First-principles data

epsilon1-Cu3Ge in Pmmn, (001) surface, sites: 1 | RPA, on RPBE's structures | E$_{ads}$(H) from the RPA: -0.29 eV | E$_{ads}$(S) from the RPA: -1.14 eV | adsorption energy difference (H minus S) in the random phase approximation: 0.85 eV
Sr$_{2}$NiSi(0001) surface in R3m, no. 160 | RPA, on RPBE's structures | E$_{ads}$(H) from the RPA: -0.61 eV | adsorption energy of CO in the random phase approximation: -0.40 eV | ΔE_H* − ΔE_CO* at the RPA level: -0.21 eV
MnP-type PdGe in Pnma, (011) surface | RPA, on RPBE's structures | E$_{ads}$(H) from the RPA: -0.15 eV
TaNbC$_{2}$(10-14) surface in R-3m, no. 166, sites: 1 | RPA, on RPBE's structures | E$_{ads}$(H) from the RPA: 0.14 eV
CaIrP(112) surface in I4$_{1}$md, no. 109 | RPA, on RPBE's structures | E$_{ads}$(H) from the RPA: -0.66 eV
LaPd$_{2}$Al$_{2}$(001) surface in P4/nmm, no. 129 | RPA, on RPBE's structures | E$_{ads}$(H) from the RPA: -0.50 eV
Ni$_{3}$InGa$_{2}$(0001) surface in P6/mmm, no. 191, sites: 1 | RPA, on RPBE's structures | E$_{ads}$(H) from the RPA: -0.68 eV
Ba2PdZn in R3m, (0001) surface | RPA, on RPBE's structures | E$_{ads}$(H) from the RPA: -0.50 eV
nickel disilicide(111) surface in Fm-3m, no. 225, sites: 1 | RPA, on RPBE's structures | E$_{ads}$(H) from the RPA: -0.20 eV | E$_{ads}$(S) from the RPA: -0.75 eV | adsorption energy difference (H minus S) in the random phase approximation: 0.55 eV
(010) Pd₆CeCa₅ surface in Cmmm | RPA, on RPBE's structures | E$_{ads}$(H) from the RPA: -0.18 eV | adsorption energy of CO in the random phase approximation: -0.93 eV | ΔE_H* − ΔE_CO* at the RPA level: 0.75 eV
TmPd6Bi in Fm-3m, (111) surface, sites: 2 | RPA, on RPBE's structures | E$_{ads}$(H) from the RPA: -0.57 eV | adsorption energy of CO in the random phase approximation: -1.11 eV | ΔE_H* − ΔE_CO* at the RPA level: 0.54 eV
ScRuSn(001) surface in I4/mmm, no. 139, sites: 1 | RPA, on RPBE's structures | E$_{ads}$(H) from the RPA: 0.34 eV | adsorption energy of CO in the random phase approximation: -0.53 eV | ΔE_H* − ΔE_CO* at the RPA level: 0.86 eV
LiZrPd6 in P4/mmm, (101) surface | RPA, on RPBE's structures | E$_{ads}$(H) from the RPA: -0.67 eV | adsorption energy of CO in the random phase approximation: -1.55 eV | ΔE_H* − ΔE_CO* at the RPA level: 0.88 eV
Sm$_{3}$Pd$_{2}$Ge$_{3}$(001) surface in Cmcm, no. 63, sites: 1 | RPA, on RPBE's structures | E$_{ads}$(H) from the RPA: -0.47 eV
(001) Fe₂NdSi₂ surface in I4/mmm, sites: 1 | RPA, on RPBE's structures (remark: relaxed again to a c axis 6% shorter than its try's) | E$_{ads}$(H) from the RPA: -0.25 eV | E$_{ads}$(N) from the RPA: 0.29 eV | adsorption energy difference (H minus N) in the random phase approximation: -0.54 eV